First-principles data

| crystal | space group | system | theory | IP [eV] |
|---|---|---|---|---|
| BaSn2S4 | Pnma | (101) surface, ending in half a plane of Sn over 2 S, from the bulk band edges | r2SCAN+rVV10 | 4.8 |
| AgSe2Y | #113 | (100) surface plane, Se-terminated, with YAg beneath, from the bulk band edges | r2SCAN | 6.0 |